## Ba2Ir3O10 [C2/m]
r2SCAN results
magnetic moment per atom: 0.00 μB per atom

## Nb-Fe-Ni compound Nb<sub>2</sub>FeNi<sub>3</sub> [P6<sub>3</sub>/mmc]
r2SCAN results
magnetic moment per atom: 0.68 μB per atom

## Ba-Sr-Ni compound BaSr<sub>3</sub>Ni [Pmn2<sub>1</sub>]
r²SCAN+rVV10 results
magnetic moment per atom: 0.07 μB per atom

## Ni3(BO3)2 [Pnnm]
r²SCAN+U results
magnetic moment per atom: 0.00 μB per atom

## NiSeO<sub>3</sub> [C2/m]
r²SCAN+U+rVV10 results
magnetic moment per atom: 0.00 μB per atom

## Sr<sub>2</sub>RhO<sub>4</sub> (strontium rhodium oxide) [I4/mmm]
r2SCAN results
magnetic moment per atom: 0.16 μB per atom

## LiV<sub>2</sub>O<sub>4</sub> (lithium vanadium oxide) [R-3m]
r²SCAN+U results
magnetic moment per atom: 0.43 μB per atom

## CrSb2S6 [C2/m]
r²SCAN+rVV10 results
magnetic moment per atom: 0.00 μB per atom

## Nb3VSe6 [P6322]
r2SCAN results
magnetic moment per atom: 0.20 μB per atom

## PtCu<sub>2</sub>Y<sub>2</sub>Ba<sub>3</sub>O<sub>10</sub> [C2/m]
r2SCAN results
magnetic moment per atom: 0.00 μB per atom

## Mg<sub>2</sub>VBr<sub>6</sub> (magnesium vanadium bromide) [P-31m]
r²SCAN+U+rVV10 results
magnetic moment per atom: 0.00 μB per atom

## CrPS<sub>4</sub> [C2/m]
r²SCAN+rVV10 results
magnetic moment per atom: 0.00 μB per atom

## EuAgP [P63/mmc]
r2SCAN results
magnetic moment per atom: 2.33 μB per atom

## ZnNi2O4 [I41/a]
r2SCAN results
magnetic moment per atom: 0.29 μB per atom

## Ag<sub>2</sub>Mn<sub>3</sub>V<sub>3</sub>O<sub>12</sub> (silver manganese vanadium oxide) [C2/c]
r²SCAN+U results
magnetic moment per atom: 0.70 μB per atom

## MnRhBi3 [Cmmm]
r²SCAN+rVV10 results
magnetic moment per atom: 0.00 μB per atom

## Ti<sub>5</sub>S<sub>8</sub> (titanium sulfide) [C2/m]
r2SCAN results
magnetic moment per atom: 0.00 μB per atom

## MnCrSe4 [C2/m]
r²SCAN+rVV10 results
magnetic moment per atom: 0.88 μB per atom

## PdAs<sub>2</sub>F<sub>12</sub> [P-1]
r²SCAN+rVV10 results
magnetic moment per atom: 0.00 μB per atom

## UHf<sub>2</sub>S<sub>6</sub> (uranium hafnium sulfide) [C2/m]
r²SCAN+rVV10 results
magnetic moment per atom: 0.22 μB per atom

## Tl<sub>3</sub>TcF<sub>7</sub> (thallium technetium fluoride) [Cm]
r²SCAN+rVV10 results
magnetic moment per atom: 0.00 μB per atom

## CeRh<sub>2</sub>P<sub>2</sub> (cerium rhodium phosphide) [P4/nmm]
r2SCAN results
magnetic moment per atom: 0.00 μB per atom

## Ba-Au-In compound Ba<sub>5</sub>Au<sub>2</sub>In [I4/mcm]
r2SCAN results
magnetic moment per atom: 0.04 μB per atom

## BaLaMn2O6 [P4/mmm]
r2SCAN results
magnetic moment per atom: 0.70 μB per atom
experimental value: saturation moment per atom 0.6 μB (A-site ordered perovskite, tetragonal, in 5 T field, magnetization)

## La<sub>2</sub>CoC (lanthanum cobalt carbide) [Immm]
r²SCAN+rVV10 results
magnetic moment per atom: 0.00 μB per atom

## KUBr<sub>6</sub> (potassium uranium bromide) [Cc]
r²SCAN+rVV10 results
magnetic moment per atom: 0.00 μB per atom

## rhombohedral perovskite CuLaO<sub>3</sub>
r2SCAN results
magnetic moment per atom: 0.00 μB per atom

## Sc<sub>2</sub>CrC<sub>3</sub> (scandium chromium carbide) [Pbam]
r2SCAN results
magnetic moment per atom: 0.18 μB per atom

## InZrI6 [C2]
r²SCAN+rVV10 results
magnetic moment per atom: 0.00 μB per atom

## CrSeS [P21/m]
r²SCAN+rVV10 results
magnetic moment per atom: 0.75 μB per atom

## Fe<sub>2</sub>BeSi (iron beryllium silicide) [I4/mmm]
r2SCAN results
magnetic moment per atom: 0.00 μB per atom

## Eu<sub>2</sub>TeBr<sub>2</sub> [R-3m]
r²SCAN+rVV10 results
magnetic moment per atom: 2.80 μB per atom